Computed values

formula & method & remark & result \\
\hline
an adatom of Li on free-standing monolayer 2H-MoS2 & rev-vdW-DF2 & depends on the cell's size; a carrier spreads over the cell; not checked against measurements & formation energy for charge state q = 0, with μ_Li from body-centered cubic Li -0.26 eV \\
Cl on Se's site beside Cl on Se's site in the same plane in free-standing monolayer 2H-WSe2 & rev-vdW-DF2 & not checked against measurements & uncharged-defect formation energy (μ from Cl$_2$ gas and solid Se) 1.66 eV \\